Within r2SCAN meta-GGA, the NbV4Pt5 (110) surface (space group P4/mmm) (7.6 Å slab) is found to have a mean distance to the nearest neighbour of 2.625 Å, a distance between the film's outermost nuclei of 6.166 Å and a shortest distance between two atoms of 2.551 Å.
Within DFT (PBEsol), the (001) surface of PuPt (space group Cmcm) (17.0 Å film) is found to have a work function of 3.41 eV.
Within r2SCAN+SOC, the LaAuGaAl2 (100) surface (space group Imm2) (6.5 Å slab) is found to have a work function of 3.91 eV.
Within DFT-LDA, cobalt-site iridium (site 2 of 2) in Co4NiSi10 (space group I4/mmm) (with 12.5% iridium) is found to have a density of states within about 0.4 eV of the Fermi level of 0.282 states/eV per atom.
Na3MoCl6 (space group P-31c) was studied in r2SCAN+rVV10, where its computed widest gap near the Fermi level equals 2.563 eV and its computed gap between filled and empty levels equals 2.563 eV.
Within HSE12s, the neutral iridium vacancy in IrGe2 (space group C2/m) (calculated in a cell of 36 atoms) is found to have a density of states within about 0.4 eV of the Fermi level of 0.269 states/eV per atom.
Within HSE06+D3(BJ), a neutral tantalum antisite on the niobium site (site 1 of 2) in TaNb2MoS8 (space group Cm) (calculated in a cell of 24 atoms) is found to have a density of states within about 0.4 eV of the Fermi level of 0.385 states/eV per atom.
Ge substituting for Al in Zr6RhAl2 (space group P-62m) (1 in 6) was studied in mBEEF, where its density of states within about 0.4 eV of the Fermi level equals 0.970 states/eV per atom.
Within DFT (PBEsol), Ba2AuSb (space group P4/mmm) is found to have a bulk modulus of 36 GPa.
Within vdW-DF-C09, Ti2Co4Al3 (space group P-3m1) is found to have a density of states within about 0.4 eV of the Fermi level of 0.864 states/eV per atom, a spin polarisation near the Fermi level of -0.53 % and a largest spin moment on one atom of 0.139 μB.
KAg3ClF5 (space group Pm) was studied in r2SCAN meta-GGA, where its density equals 4.591 g/cm³, its mean distance to the nearest neighbour equals 2.205 Å, its lattice constant a equals 6.978 Å, its lattice constant b equals 3.711 Å, its lattice constant c equals 7.440 Å and its β of the conventional cell equals 112.2 °.
Within HSE06 hybrid DFT, ordered In2S1.5Se1.5 (space group C2) is found to have a lattice constant a of 11.71 Å, a lattice constant b of 6.750 Å, a lattice constant c of 7.219 Å, a density of 5.509 g/cm³, a mean distance to the nearest neighbour of 2.586 Å and a β of the conventional cell of 123.1 °.